Calculated properties

Al₈Hg₆PbTe₂₀ (space group I4̄), Agᵢ defect by DFT-r2SCAN (remark: may include the filling of a band) => binding energy Eb of one inserted Ag atom 0.24 eV
ordered In₂Se₁.₅S₁.₅ (space group I4₁md), Agᵢ defect by r2SCAN+rVV10 (remark: may include the filling of a band) => binding energy Eb of one inserted Ag atom -0.33 eV
Cd₉Se₂Te₇ (space group Cmc2₁), Agᵢ defect by r2SCAN+rVV10 (remark: may include the filling of a band) => binding energy Eb of one inserted Ag atom -1.71 eV
Cr₃In₂O₁₂ (space group Ia3̄d), Agᵢ defect by DFT-r2SCAN (remark: may include the filling of a band) => binding energy Eb of one inserted Ag atom -0.43 eV
Lu2Cr3O12 (space group Pbcn), interstitial Ag by DFT-r2SCAN => binding energy Eb of one inserted Ag atom -0.75 eV, lattice volume expansion due to a single silver interstitial 1.0 Å3, change in total magnetization of the cell upon insertion of one Ag atom 1 μ_B
In₄S₆Se₂Sn (space group R3m), Agᵢ defect by r2SCAN+rVV10 (remark: may include the filling of a band) => binding energy Eb of one inserted Ag atom 0.34 eV
Ga₂Mg₂₉Te₃₂ (space group P4̄2m), Agᵢ defect by r2SCAN+rVV10 (remark: may include the filling of a band) => binding energy Eb of one inserted Ag atom -0.02 eV
GeMg₁₄Te₁₆ (space group Cmm2), Agᵢ defect by r2SCAN+rVV10 (remark: in a cell of 31 atoms, may include the filling of a band) => binding energy Eb of one inserted Ag atom 0.29 eV
GaIn₃S₂Se₄ (space group I4₁/amd), Agᵢ defect by r2SCAN+rVV10 (remark: may include the filling of a band) => binding energy Eb of one inserted Ag atom 0.13 eV
CdIn10SnTe12Se6 (space group P1), interstitial Ag by r2SCAN+rVV10 (remark: may include the filling of a band) => binding energy Eb of one inserted Ag atom 0.01 eV
Cd₄InLi₈SbSn₂Te₁₆ (space group P4̄m2), Agᵢ defect by r2SCAN+rVV10 (remark: may include the filling of a band) => binding energy Eb of one inserted Ag atom -0.03 eV
Cd₁₃Te₁₆Tl₂ (space group P4̄m2), Agᵢ defect by r2SCAN+rVV10 (remark: may include the filling of a band) => binding energy Eb of one inserted Ag atom -0.10 eV
ordered SnSe₀.₇₅S₁.₂₅ (space group Cm), Agᵢ defect by r2SCAN+rVV10 (remark: may include the filling of a band) => binding energy Eb of one inserted Ag atom -0.08 eV
HgIn₂S₄Se₂Sn (space group I4₁/amd), Agᵢ defect by r2SCAN+rVV10 (remark: may include the filling of a band) => binding energy Eb of one inserted Ag atom 0.19 eV
Cd₁₄GeTe₁₆ (space group P4̄2m), Agᵢ defect by r2SCAN+rVV10 (remark: may include the filling of a band) => binding energy Eb of one inserted Ag atom -0.33 eV
GeO₂ (space group Cm), Agᵢ defect by DFT-r2SCAN (remark: may include the filling of a band) => binding energy Eb of one inserted Ag atom -1.06 eV
F₇GaPb (space group P2₁), Agᵢ defect by DFT-r2SCAN (remark: may include the filling of a band) => binding energy Eb of one inserted Ag atom 0.87 eV
CrO₈Ta₂ (space group Pnma), Agᵢ defect by DFT-r2SCAN => binding energy Eb of one inserted Ag atom -0.41 eV, lattice volume expansion due to a single silver interstitial -17.8 Å3, change in total magnetization of the cell upon insertion of one Ag atom 1 μ_B
CdHg₈PbRb₄S₁₆Tl₂ (space group F222), Agᵢ defect by DFT-r2SCAN => binding energy Eb of one inserted Ag atom -0.23 eV, lattice volume expansion due to a single silver interstitial 29.3 Å3, change in total magnetization of the cell upon insertion of one Ag atom 1 μ_B
C₃In₂N₆ (space group P321), Agᵢ defect by DFT-r2SCAN (remark: may include the filling of a band) => binding energy Eb of one inserted Ag atom -1.09 eV
Mg₆Se₈Sn (space group Fm3̄m), Agᵢ defect by r2SCAN+rVV10 (remark: may include the filling of a band) => binding energy Eb of one inserted Ag atom -0.36 eV